DFT results

LaMgSb (I4/mmm) | DFT-PBE | formation energy per atom: -0.8 eV per atom
MnNi2Cu (P4/mmm) | DFT-PBE | formation energy per atom: 0.0 eV per atom
RbSbS2 (C2/c) | DFT-PBE | formation energy per atom: -0.7 eV per atom
LiAlSi2N4 (Pc) | DFT-HSE06 | formation energy per atom: -1.3 eV per atom
MgPt2WO8 (C2/m), no spin | DFT-r2SCAN | formation energy per atom: -1.4 eV per atom
V3Os (Fm-3m) | DFT-r2SCAN | formation energy per atom: -0.4 eV per atom
fergusonite lutetium niobate | DFT-r2SCAN | formation energy per atom: -3.4 eV per atom
Na10Hg2O7 (C2) | DFT-r2SCAN | formation energy per atom: -1.2 eV per atom
barite (barium sulfate) | DFT-r2SCAN | formation energy per atom: -2.5 eV per atom [expt.: formation enthalpy -1473.2 kJ/mol (298 K)]
Li2Mn3N3 (Pmmn) | DFT-r2SCAN | formation energy per atom: -0.5 eV per atom
Ni3Al7 (Im-3m) | DFT-PBE | formation energy per atom: -0.5 eV per atom
Rb2PoCl6 (P42/m) | DFT-r2SCAN | formation energy per atom: -1.5 eV per atom